With hybrid DFT (HSE06), we obtain for the (110) surface plane of Ti2Pd3 (Cmcm) (d_slab = 17.8 Å) (remark: doubtful: it includes the strain energy of another functional's geometry) a surface formation energy of 1.8 J/m^2.

With HSE06+D3, we obtain for scandium(III) iodide (R-3) an atomic volume of 40 Å³ per atom.

With hybrid DFT (HSE06), we obtain for the Li_{i}^{0} defect in MgZn7S4Se4 (P3m1) (48-atom host supercell) a calculated largest gap near EF of 2.028 eV and a calculated E_LUMO − E_HOMO of 0.000 eV.

With hybrid DFT (HSE06), we obtain for Al7As2Sb5 (Cm) a calculated largest gap near EF of 1.020 eV and a calculated E_LUMO − E_HOMO of 1.020 eV.

Calculations on the (100) surface of HfZrTa2Si2 (I4mm) (9.5 Å film) with hybrid DFT (HSE06) yield an electron work function of 4.0 eV.

With hybrid DFT (HSE06), we obtain for the Cu_{Ag} defect in silver lanthanum double molybdate (I-4) (1/4 substitution) (remark: doubtful: it includes the strain energy of another functional's geometry) an energy of substitution of 0.4 eV.

Calculations on W3VS7Se (Pm) with GFN1-xTB (tight binding) (remark: doubtful: it relaxed to a cell whose proportions differ from the given one's by over 8%) yield an electronic density of states near the Fermi level (within about 0.4 eV) of 0.445 states/eV per atom.

Calculations on WIrCo2 (Ama2) with DFT (r2SCAN) yield a total spin magnetic moment of the cell of 13.79 μB and a maximum local spin moment of 1.137 μB.

With DFT (PBEsol), we obtain for Pd12SnBiAs2 (P2/m) (remark: doubtful: the cell and its end members may not have kept one structure) an alloy formation enthalpy from the R-3m parent compounds Pd6BiAs and Pd6SnAs of 4.613 meV/atom.

Calculations on InAl3AsP3 (Pmm2) with DFT (PBEsol) yield a G_VRH of 40.45 GPa, a Young's modulus E in the Hill approximation of 103.5 GPa, an alloy formation enthalpy from the Pmm2 parent compounds InAl3As4 and InAl3P4 of 4.698 meV/atom, a polycrystalline Poisson's ratio ν (Hill average) of 0.279, a Vickers hardness HV from an empirical formula of 6.107 GPa and a longitudinal wave speed cL in a polycrystal of 6.227 km s⁻¹.

Calculations on the (001) surface plane of α-thorium chloride (d_slab = 12.8 Å) with PET-OMat-S (machine-learned potential) yield a surface formation energy of 0.1 J/m^2.

Calculations on Au substituting for Ag in MgAg2In (Fm-3m) (1 in 16) with DFT (r2SCAN) yield a lattice parameter along the a axis of 6.691 Å, a mean distance between the dopant and its 8 nearest neighbours of 2.869 Å and an atomic volume change ΔΩ/Ω0 of 0.031 %.

Calculations on the Va_{Pd}^{0} defect in Rh2PdSb (I4/mmm) (32-atom host supercell) with DFT (r2SCAN) yield an avg. 1NN radial relaxation around the defect (+ outward, − inward) of -0.047 Å and a largest displacement of a host atom of 0.051 Å.

Calculations on the Zn_{Ga} defect in La2Ni2Ga (C2/c) (1/6 substitution) with BEEF-vdW yield an electronic density of states near the Fermi level (within about 0.4 eV) of 0.775 states/eV per atom.

With SOGGA, we obtain for the Co_{Fe}^{0} defect in FeCo2 (P4/mmm) (Fe-rich environment, 24 atoms per supercell) (remark: doubtful: it includes the strain energy of another functional's geometry) a ΔEf of 0.3 eV.

Calculations on a neutral Pb-on-Te antisite in PbTe2 (Pa-3) (24-atom cell, Pb-rich) with hybrid DFT (HSE06) (remark: doubtful: it includes the strain energy of another functional's geometry) yield a ΔEf of 0.8 eV.